Bi₄Pd₁₅La (space group No. 123) / r2SCAN / 5d-projected electron count per La site in the occupied bands: 2.2 / band center ε_5d − E_F of occupied La states: -3.17 eV / 4f-projected electron count per La site in the occupied bands: 0.3 / band center ε_4f − E_F of occupied La states: -2.57 eV / 4d-projected electron count per Pd site in the occupied bands: 9.3 / band center ε_4d − E_F of occupied Pd states: -2.88 eV
BaPd2Ga2 (space group P21/c) / r2SCAN / 5p-projected electron count per Ba site in the occupied bands: 6.0 / band center ε_5p − E_F of occupied Ba states: -13.90 eV / 4d-projected electron count per Pd site in the occupied bands: 9.3 / band center ε_4d − E_F of occupied Pd states: -3.41 eV / 4s-projected electron count per Ga site in the occupied bands: 1.3 / band center ε_4s − E_F of occupied Ga states: -6.39 eV
BaSiAs₂ (space group No. 15) / r2SCAN+rVV10 / 5p-projected electron count per Ba site in the occupied bands: 6.0 / normalized first moment of the occupied Ba 5p projected density of states about the VBM: -13.42 eV / 3p-projected electron count per Si site in the occupied bands: 2.5 / 4s-projected electron count per As site in the occupied bands: 1.7 / normalized first moment of the occupied As 4s projected density of states about the VBM: -10.18 eV / 4p-projected electron count per As site in the occupied bands: 4.2
brianite (Na₂CaMgP₂O₈) / r2SCAN / 3p-projected electron count per P site in the occupied bands: 1.0 / normalized first moment of the occupied P 3p projected density of states about the VBM: -4.73 eV / 2p-projected electron count per O site in the occupied bands: 5.2 / normalized first moment of the occupied O 2p projected density of states about the VBM: -2.42 eV
PdHgCsF₅ (space group No. 74) / r2SCAN / 5p-projected electron count per Cs site in the occupied bands: 6.0 / normalized first moment of the occupied Cs 5p projected density of states about the VBM: -7.05 eV / 5d-projected electron count per Hg site in the occupied bands: 9.9 / normalized first moment of the occupied Hg 5d projected density of states about the VBM: -5.70 eV / 4d-projected electron count per Pd site in the occupied bands: 8.4 / normalized first moment of the occupied Pd 4d projected density of states about the VBM: -1.92 eV
Ag₂BaSiTe₂Se₂ (space group No. 5) / r2SCAN+rVV10 / 4d-projected electron count per Ag site in the occupied bands: 9.9 / normalized first moment of the occupied Ag 4d projected density of states about the VBM: -4.67 eV / 5p-projected electron count per Ba site in the occupied bands: 6.0 / normalized first moment of the occupied Ba 5p projected density of states about the VBM: -14.21 eV / 3p-projected electron count per Si site in the occupied bands: 2.4 / 5s-projected electron count per Te site in the occupied bands: 1.8
InZn₃Pt₄ (space group No. 139) / r2SCAN / 5d-projected electron count per Pt site in the occupied bands: 9.2 / band center ε_5d − E_F of occupied Pt states: -3.58 eV / 3d-projected electron count per Zn site in the occupied bands: 10 / band center ε_3d − E_F of occupied Zn states: -7.64 eV / 5s-projected electron count per In site in the occupied bands: 1.2 / band center ε_5s − E_F of occupied In states: -7.12 eV
Pd₃NiTi₂ZrAs₄ (space group No. 6) / r2SCAN / 4d-projected electron count per Zr site in the occupied bands: 3.2 / band center ε_4d − E_F of occupied Zr states: -3.04 eV / 3d-projected electron count per Ti site in the occupied bands: 2.9 / band center ε_3d − E_F of occupied Ti states: -2.21 eV / 3d-projected electron count per Ni site in the occupied bands: 8.9 / band center ε_3d − E_F of occupied Ni states: -2.07 eV
In₅AuBa (space group No. 123) / r2SCAN / 5p-projected electron count per In site in the occupied bands: 2.0 / band center ε_5p − E_F of occupied In states: -2.87 eV
Na₂CdPO₄F (space group No. 62) / r2SCAN / 2p-projected electron count per F site in the occupied bands: 5.8 / normalized first moment of the occupied F 2p projected density of states about the VBM: -2.51 eV
La₄As₂O₃S₆ (space group No. 45) / r2SCAN / 5d-projected electron count per La site in the occupied bands: 1.3 / normalized first moment of the occupied La 5d projected density of states about the VBM: -2.96 eV / 4f-projected electron count per La site in the occupied bands: 0.2 / normalized first moment of the occupied La 4f projected density of states about the VBM: -2.12 eV / 4s-projected electron count per As site in the occupied bands: 1.8 / normalized first moment of the occupied As 4s projected density of states about the VBM: -10.13 eV
C15H16Cl2N2Pd (space group P-1) / r2SCAN+rVV10 / 2p-projected electron count per N site in the occupied bands: 3.5 / normalized first moment of the occupied N 2p projected density of states about the VBM: -5.49 eV / 1s-projected electron count per H site in the occupied bands: 0.7 / normalized first moment of the occupied H 1s projected density of states about the VBM: -5.82 eV / 4d-projected electron count per Pd site in the occupied bands: 8.8 / normalized first moment of the occupied Pd 4d projected density of states about the VBM: -1.55 eV
Ga₂Cu₂MgSc (space group No. 164) / r2SCAN / 3d-projected electron count per Sc site in the occupied bands: 2.0 / band center ε_3d − E_F of occupied Sc states: -2.00 eV / 3d-projected electron count per Cu site in the occupied bands: 9.7 / band center ε_3d − E_F of occupied Cu states: -3.32 eV / 4s-projected electron count per Ga site in the occupied bands: 1.4 / band center ε_4s − E_F of occupied Ga states: -6.60 eV
Fe₂MnCaBa₂F₁₄ (space group No. 15) / r2SCAN+U / 2p-projected electron count per F site in the occupied bands: 5.7 / normalized first moment of the occupied F 2p projected density of states about the VBM: -4.33 eV
GaPt₃Sr₄ (space group No. 25) / r2SCAN / 5d-projected electron count per Pt site in the occupied bands: 9.4 / band center ε_5d − E_F of occupied Pt states: -2.70 eV / 4s-projected electron count per Ga site in the occupied bands: 1.6 / band center ε_4s − E_F of occupied Ga states: -6.28 eV / 4p-projected electron count per Ga site in the occupied bands: 2.7 / band center ε_4p − E_F of occupied Ga states: -2.05 eV
C₂₂H₄₄N₂O₄ (space group No. 2) / r2SCAN+rVV10 / 2p-projected electron count per N site in the occupied bands: 3.8 / normalized first moment of the occupied N 2p projected density of states about the VBM: -4.65 eV